Calculated properties

Within r²SCAN+rVV10, trigonal CsKTcI6 in P312, no. 149 is found to have a calculated Eg^dir of 1.49 eV and a calculated Eg (with SOC) of 1.32 eV.

orthorhombic YRhO3 in Cmcm, no. 63 was studied in DFT-r2SCAN, where its elastic stiffness C44 equals 93.2 GPa, its elastic stiffness C55 equals 61.6 GPa and its elastic stiffness C66 equals 130 GPa.

orthorhombic Hf2ZrCo in Cmcm, no. 63 was studied in DFT-r2SCAN, where its n(Hf 5d) per atom summed over filled states equals 3.1, its centroid of the occupied Hf 5d PDOS (EF = 0) equals -1.84 eV, its n(Zr 4d) per atom summed over filled states equals 3.1, its centroid of the occupied Zr 4d PDOS (EF = 0) equals -1.65 eV, its n(Co 3d) per atom summed over filled states equals 7.8 and its centroid of the occupied Co 3d PDOS (EF = 0) equals -2.24 eV.

Within DFT-r2SCAN, orthorhombic TiTa14Nb in Cmmm, no. 65 is found to have a R at λ = 450 nm of 42 %, a R at λ = 550 nm of 35 %, a R at λ = 633 nm of 56 % and a R at λ = 650 nm of 62 %.